Simulation summary

Nb (niobium metal) (space group Cccm), (001) face, 21.6 Å film by GAM (remark: doubtful: it includes the strain energy of another functional's geometry) -> E_surf 2.46 J/m2; vs measured: Nb (Im-3m): mean surface energy = 2.1 J/m² (high temperature, near melting point)
khatyrkite (Al₂Cu), (101) face, 9.4 Å film by r2SCAN -> E_surf 1.23 J/m2